{"formula": "water-induced Ga–P bond scission in aqueous GaCl2(H2O)-PH2 (a molecular model of GaP)", "case": "extra explicit H2O: 3, medium: pure water, reaction: hydrolysis", "xc": "LC-ωPBE-D3(BJ)/SMD//B3LYP-D4", "remark": "this method missed its lab check; the change with temperature is unreliable; the metal has fewer neighbors than in many solids, so may react far more easily than its film; the metal may hold too few waters; ωB97M-V's barriers on metals are below measured ones", "lg(k/s⁻¹) per bond from Eyring theory in pure H2O at 80 °C": 5.4, "lg(k/s⁻¹) per bond from Eyring theory in pure H2O at 160 °C": 5.2}
{"formula": "aqueous cleavage of the Si-N bond of Si(NH2)2(OH)-NHSiH3 (a cluster model of silicon nitride) by NH2OH (by its O)", "case": "plus 3 explicit H2O, etchant conc. 1 M, proceeding associatively", "xc": "PBE0-D3(BJ)/SMD//B3LYP-D4", "remark": "this method missed its lab check; the change with temperature is unreliable; probably overstates the barrier, as another protonated group would leave first; ωB97M-V's Si-N barriers are far below those from measured etch rates", "decadic logarithm of the Eyring–Polanyi rate per bond in s⁻¹ at 80 °C with etchant at 1 mol dm⁻³": 3.1}
{"formula": "aqueous cleavage of the In-O bond of In(OH)2(H2O)-OZn(OH)(H2O)2 (a cluster model of an oxide of In, Ga, Zn or Sn, such as IGZO or ITO) by oxalic acid", "case": "3 additional explicit water molecules, 1 M etchant, pathway in which the metal first binds the incoming group", "xc": "ωB97M-V/C-PCM//B3LYP-D4", "remark": "this method missed its lab check; the change with temperature is unreliable; the metal has fewer neighbors than in many solids, so may react far more easily than its film; the metal may hold too few waters; ωB97M-V's barriers on metals are below measured ones; forms with a further bridge, which can be much lower, were left out", "decadic logarithm of the Eyring–Polanyi rate per bond in s⁻¹ at 80 °C with etchant at 1 mol dm⁻³": 5.7}
{"formula": "bond-breaking attack of water aided by ethylenediamine on the Si–Si bond of the Si model cluster Si(SiH3)(OH)2-SiH3 in aqueous solution", "case": "plus 3 explicit H2O, etchant conc. 1 M, proceeding associatively", "xc": "r2SCAN-D4/SMD//B3LYP-D4", "remark": "this method missed its lab check; the change with temperature is unreliable", "decadic logarithm of the Eyring–Polanyi rate per bond in s⁻¹ at 80 °C with etchant at 1 mol dm⁻³": 4.9}
{"formula": "HF2⁻-mediated Ge–O bond scission in the SiGe model cluster GeH2(SiH3)-OH in water", "case": "plus 3 explicit H2O, etchant conc. 1 M, proceeding associatively", "xc": "r2SCAN-D4/SMD//B3LYP-D4", "remark": "this method missed its lab check; the change with temperature is unreliable", "decadic logarithm of the Eyring–Polanyi rate per bond in s⁻¹ at 80 °C with etchant at 1 mol dm⁻³": 4.8}
{"formula": "oxidative attack of HO2⁻ on the Si–Si bond of the SiH2(OH)–Si(OH)3 cluster model of Si in water", "case": "with 3 extra water molecules treated explicitly, 1 mol L⁻¹ etchant, oxidation via a multistep mechanism", "xc": "r2SCAN-D4/SMD//B3LYP-D4", "remark": "this method missed its lab check; the change with temperature is unreliable", "decadic logarithm of the Eyring–Polanyi rate per bond in s⁻¹ at 80 °C with etchant at 1 mol dm⁻³": 9.8}
{"formula": "aqueous etching reaction in which HF acts with HCl to split the Si–N bond of Si(NHSiH3)3-NH2 (a model cluster for Si3N4)", "case": "associative reaction path, 1 M etchant as a preformed complex, 3 added explicit waters", "xc": "PBE0-D3(BJ)/SMD//B3LYP-D4", "remark": "this method missed its lab check; the change with temperature is unreliable; ωB97M-V's Si-N barriers are far below those from measured etch rates", "log10 of the per-bond transition state theory rate in s⁻¹ at 80 °C with 1 M preformed etchant complex": 7.0}
{"formula": "OH⁻-mediated Si–Sn bond scission in the SiGeSn model cluster Si(OH)3-SnH3 in water", "case": "plus 3 explicit H2O, etchant conc. 1 M, proceeding associatively", "xc": "PBE0-D3(BJ)/SMD//B3LYP-D4", "remark": "this method missed its lab check; the change with temperature is unreliable", "decadic logarithm of the Eyring–Polanyi rate per bond in s⁻¹ at 80 °C with etchant at 1 mol dm⁻³": 4.3}